DFT results

compound & space group & system & functional & remark & a_iso for ²⁰⁷Pb [MHz] & b for ²⁰⁷Pb (A∥ = a + 2b) [MHz] \\
\hline
β-gallium(III) oxide & C2/m, #12 & Pb_Ga center, charge 0, spin 1/2, on the Ga site with 6 O at a mean 2.00 Å, about Cs symmetry, nucleus: Pb with 6 O at 2.19 to 2.35 Å, part of the defect and with the most spin & PBEsol on HSE06 geometries & this charge is never the stable one; the isotropic part lacks core polarization & 32153 & -5.21 \\